We ran rev-vdW-DF2 on tetragonal SbAlO$_{3}$ [P4mm] (at 1 GPa) and found that its change in volume is -0.921 %.

When high quartz (SiO$_{2}$) (at 5 GPa) is calculated with PBE, the change in volume is -3.587 %.

When hexagonal Al$_{3}$Ta$_{3}$C$_{5}$ [P6$_{3}$/mmc] (at 10 GPa) is calculated with PBEsol, the change in volume is -3.724 %.

When tetragonal ordered Ga$_{2}$P$_{0.5}$Sb$_{0.5}$Bi [I$\bar{4}$2m] (at 2 GPa) is calculated with PBEsol, the change in volume is -3.472 %.

When rhombohedral ordered Cd$_{0.8}$Hg$_{0.2}$S$_{0.2}$Se$_{0.8}$ [R3m] (at 6 GPa) is calculated with PBEsol, the change in volume is -8.673 %.

When tetragonal Nb$_{2}$ScKO$_{6}$ [P4/mmm] (at 5 GPa) is calculated with PBE, the change in volume is -2.609 %.

We ran LDA on rhombohedral GaP [R$\bar{3}$m] (at 8 GPa) and found that its change in volume is -7.651 %.

We ran PBEsol on tetragonal ReWO$_{6}$ [P4/mmm] (at 9 GPa) and found that its change in volume is -3.232 %.

When tetragonal ordered Zr$_{0.5}$Ti$_{0.5}$O$_{2}$ [P$\bar{4}$m2] (at 5 GPa) is calculated with r2SCAN, the change in volume is -2.599 %.

When hexagonal ordered Hf$_{0.5}$Zr$_{0.5}$ [P$\bar{6}$m2] (at 4.5 GPa) is calculated with PBEsol, the change in volume is -3.884 %.

We ran PBEsol on Sn3SSe2 [P-3m1] (at 4.5 GPa) and found that its change in volume is -6.575 %.

When Al2B2N3Sb [P3m1] (at 5 GPa) is calculated with PBEsol, the change in volume is -2.864 %.

When PbSi5C3Ge3 [P3m1] (at 16 GPa) is calculated with rev-vdW-DF2, the change in volume is -13.26 %.

We ran PBE on Ti5Te4 [I4/m] (at 2 GPa) and found that its change in volume is -2.679 %.

We ran PBEsol on hexagonal MoHfN$_{2}$ [P$\bar{6}$m2] (at 12 GPa) and found that its change in volume is -3.504 %.

When tetragonal HgCu$_{2}$SiSe$_{4}$ [I$\bar{4}$] (at 1 GPa) is calculated with PBEsol, the change in volume is -1.358 %.

We ran PBEsol on tetragonal ordered Mg$_{1.5}$Cd$_{1.5}$Sb$_{2}$ [P$\bar{4}$2m] (at 6 GPa) and found that its change in volume is -10.46 %.

We ran PBEsol on trigonal ordered Cd$_{0.25}$Zn$_{0.75}$Se$_{0.25}$Te$_{0.75}$ [P3m1] (at 1.5 GPa) and found that its change in volume is -2.821 %.

When trigonal Sn$_{3}$Cu$_{2}$Ni$_{6}$Pd [P$\bar{3}$m1] (at 6 GPa) is calculated with PBEsol, the change in volume is -3.090 %.

When L10 PtNi [P4/mmm] (at 16 GPa) is calculated with PBEsol, the change in volume is -5.223 %.

We ran r2SCAN on trigonal VTiHfN$_{3}$ [P3m1] (at 8 GPa) and found that its change in volume is -2.664 %.

We ran LDA on tetragonal ordered In$_{0.5}$Al$_{0.5}$Sb [P$\bar{4}$m2] (at 2 GPa) and found that its change in volume is -3.453 %.

When tetragonal ordered SrHf$_{0.5}$Zr$_{0.5}$O$_{3}$ [P4/mmm] (at 8 GPa) is calculated with PBEsol, the change in volume is -4.190 %.

When hexagonal Hg$_{3}$AsSe$_{4}$I [P6$_{3}$mc] (at 1.5 GPa) is calculated with PBEsol, the change in volume is -5.905 %.